Calculated properties

[PBEsol+D3(BJ)] Al2PAs in R3m, (11-20) surface, 13.8 Å film (remark: doubtful: it includes the strain energy of another functional's geometry): specific surface energy = 1.15 J m⁻²
[DFT-LDA] I1 In1 in No. 63, (010) surface plane, 12.5 Å thin film (remark: doubtful: it includes the strain energy of another functional's geometry): specific surface energy = 0.23 J m⁻²
[DFT (PBEsol)] cerussite (PbCO₃) in No. 62, (010) surface plane, 7.7 Å thin film: specific surface energy = 0.39 J m⁻²
[DFT (PBE)] Hf1 Mo1 N2 in No. 187, (112̄0) surface plane, 4.5 Å thin film: specific surface energy = 1.48 J m⁻²
[PET-OMAD-S (machine-learned potential)] Li2 N4 Sb1 Ta1 in No. 12, (010) surface plane, 7.7 Å thin film: specific surface energy = 2.02 J m⁻²
[EAM (force field)] dhcp Al, (101̄1) surface plane, 7.8 Å thin film: specific surface energy = 0.99 J m⁻² [expt.: Al (Fm-3m): mean surface energy 1.08 J/m² (solid at melting point)]
[WC] orthorhombic RuB₂, (100) surface plane, 7.1 Å thin film (remark: doubtful: it includes the strain energy of another functional's geometry): specific surface energy = 2.89 J m⁻²
[WC] L12 TiPd₃, (111) surface plane, 4.5 Å thin film (remark: doubtful: it includes the strain energy of another functional's geometry): specific surface energy = 1.83 J m⁻²
[DFT (PBEsol)] L12 LaTl3 in Pm-3m, (111) surface, 5.5 Å film: specific surface energy = 0.71 J m⁻²
[MACE-MPA-0 (machine-learned potential)] β-RuP₄, (001) surface plane, 11.6 Å thin film: specific surface energy = 1.24 J m⁻²
[RPBE] LiB2C4 in Amm2, (010) surface, 7.9 Å film (remark: doubtful: it includes the strain energy of another functional's geometry): specific surface energy = 3.35 J m⁻²
[r2SCAN meta-GGA] C3 N1 Zr4 in No. 166, (112̄0) surface plane, 5.0 Å thin film (remark: doubtful: it includes the strain energy of another functional's geometry): specific surface energy = 3.50 J m⁻²
[DFT-LDA] Co1 Si1 Ti1 in No. 189, (101̄0) surface plane, 20.6 Å thin film (remark: doubtful: it includes the strain energy of another functional's geometry): specific surface energy = 3.29 J m⁻²
[MACE-MPA-0 (machine-learned potential)] Nb1 P2 in No. 12, (100) surface plane, 7.7 Å thin film: specific surface energy = 1.81 J m⁻²
[DFT (PBE)] ZrO2 in P42/nmc, (100) surface, 5.4 Å film (remark: doubtful: it includes the strain energy of another functional's geometry): specific surface energy = 1.57 J m⁻² [expt.: ZrO2 (tetragonal, P42/nmc): mean surface energy 0.9 J/m² (nanostructure, surface enthalpy, nanocrystalline samples, area from XRD crystallite size, oxide melt solution calorimetry)]
[DFT (PBE)] orthorhombic W₂C, (001) surface plane, 10.4 Å thin film (remark: doubtful: it includes the strain energy of another functional's geometry): specific surface energy = 3.42 J m⁻²
[EAM (force field)] Co1 Fe1 in No. 65, (010) surface plane, 6.1 Å thin film: specific surface energy = 1.78 J m⁻²
[DFT (PBE)] Pt2 Si3 in No. 194, (0001) surface plane, 12.0 Å thin film (remark: doubtful: it includes the strain energy of another functional's geometry): specific surface energy = 1.11 J m⁻²
[SCAN] Cd2 Cl1 P1 in No. 156, (112̄0) surface plane, 8.6 Å thin film (remark: doubtful: it includes the strain energy of another functional's geometry): specific surface energy = 0.23 J m⁻²
[PET-OMat-S (machine-learned potential)] C3 Pb1 Si2 in No. 44, (100) surface plane, 6.5 Å thin film: specific surface energy = 1.92 J m⁻²
[MACE-MPA-0+D3(BJ) (machine-learned potential)] BaPSe3 in P21/c, (010) surface, 16.3 Å film: specific surface energy = 0.54 J m⁻²
[DFT (PBEsol)] C1 N2 Nb3 in No. 38, (010) surface plane, 18.3 Å thin film: specific surface energy = 3.40 J m⁻²
[PET-MAD-S 1.6 (machine-learned potential)] TaNb2N3 in R32, (10-10) surface, 5.9 Å film: specific surface energy = 3.33 J m⁻²
[DFT (PBE)] corundum-type Ti2O3 in R-3c, (0001) surface, 9.3 Å film: specific surface energy = 1.54 J m⁻²